crystal	system	theory	remark	result
hydroxylated α-Al2O3(1-102), with 4.1 terminal OH and 4.1 bridging OH per nm², after adsorbing 3.3 HCl per nm²	1.22 nm² cell	r2SCAN+rVV10	from a provisional projection; the starting surface has a lower form	pre-modification mean ICOHP of the back bonds to Al that survive, at surface O that becomes bonded to 1 added H -5.54 eV; bond-averaged ICOHP for intact back bonds from surface O with 1 added H to neighboring Al, after modification -4.03 eV
gas-phase reaction SiF(NH2)3 + NH3 → Si(NH2)4 + HF	-	r2SCAN-D4//ωB97X-D3(BJ)	-	heat of reaction ΔH at 298 K 97.3 kJ mol⁻¹
Si(100)-(2×1):Cl with one Cl per dimer atom	etch step Cl2(g) → Cl (held as an anion, near the surface but with no covalent bond to it) + Cl (on the site's own Si and its neighbour Ge), with the surface's Si-Ge parted (the first reaction of Cl2 near the Si-Ge back bond of (*Ge)2(*GeCl)SiCl; Ge in place of three of the site's Si neighbours), 1.18 nm² surface cell	RPBE//r2SCAN+rVV10	r2SCAN+rVV10 missed its lab check on barriers; another bond may react more easily	activation barrier relative to the adsorbed reactants 1.10 eV; E(TS) − E(separated reactants) 1.22 eV; reverse barrier 0.33 eV; overall activation energy (maximum energy increase from any state to any subsequent state) 1.22 eV
Ir adatom on adsorbate-free, siloxane-terminated α-quartz SiO2(0001), single-adatom limit	-	HSE06//r2SCAN+rVV10	the same calculation in r2SCAN+rVV10 missed its lab check on barriers; it may desorb before it hops	lowest-barrier direction's hop activation energy 0.884 eV
In dangling bond (backed by two As and two O) near the Al2O3/In-terminated InAs(001) interface	1.0 Å into the InAs from interface 1, the upper cation-terminated (001) face of InAs against Al2O3, total charge +1, reaction: In-H + H in a bond of the channel → bare In + H2	r2SCAN + harmonic transition-state theory	one path at one site in one model; the bonds that change differ from those named; may include a change elsewhere in the stack; only H's modes are counted; no tunnelling; not checked against measurements	hydrogen/deuterium rate ratio of the forward reaction at 125 °C 2.7; hydrogen/deuterium rate ratio of the forward reaction at 400 °C 1.9; ratio of reverse rate constants for H and D, kr(H)/kr(D), at 125 °C 4.7; ratio of reverse rate constants for H and D, kr(H)/kr(D), at 400 °C 2.9
AlN(10-10), with one NH2 on each top Al and one H on each top N	B atom (bonded to 3 Cl, and to N of the surface) of intact adsorbed BCl3, coverage 1.08 per nm²	HSE06 ΔSCF on r2SCAN+rVV10 geometries	its lab check passed, but had no case like this	B 1s core ionization energy (relative to the vacuum level of the surface with no adsorbate, calibrated using one experimental peak) 196.65 eV
Mg solutes at the symmetric Σ3 (111)[1-10] tilt boundary in bcc W	substituted for W, areal solute concentration 5.75 atoms/nm²	LAK + Landauer transport	the same calculation in r2SCAN missed its lab check on pure metals' clean boundaries; may not be converged	ΔγGB (specific resistance change from the clean GB) 1.97 fΩ m²; specific resistance 3.65 fΩ m²; mean electron reflection probability 72.9 %; Landauer conductance per unit area 0.1998 ×10¹⁵ S/m²
fluorinated m-ZrO2(-111) with 18.0 F/nm²	reaction Zr* + 4 F* + 2 CH3SH(g) → Zr vacancy + ZrF2(SCH3)2(g) + 2 HF(g) at a top Zr atom (originally bonded to 6 F; already out on the surface, 6.4 Å from its lattice site), rebuilt surface, 1.33 nm² simulation cell	rev-vdW-DF2//r2SCAN+rVV10	r2SCAN+rVV10 missed its lab check on which materials etch; the surface has many rebuilt forms, and lower ones may exist; the surface is metastable, as it has a lower form	energy of the overall reaction per atom removed 3.88 eV